DFT results

According to DFT (PBE), Pb₂Sn₂SeSTe₂ (space group #6) (2/2 SL) (remark: doubtful: the cells may differ in a second way, such as a distortion that only some of them made, so their differences needn't come from the stated change) has a mean distance to the closest neighbouring atom of 2.968 angstrom, an interaxial angle β in the conventional cell of 90.86 degrees, a mean S–neighbor distance (6 nearest neighbors) of 3.043 angstrom and a mean Se–neighbor distance (6 nearest neighbors) of 3.082 angstrom.
At the PBE+D3(BJ) level, an ultrathin sheet of CdF$_2$ (parallel bilayer, F-on-Cd stacking) shows a mean distance to the closest neighbouring atom of 2.286 angstrom and a distance between the centres of the two layers of 3.536 angstrom.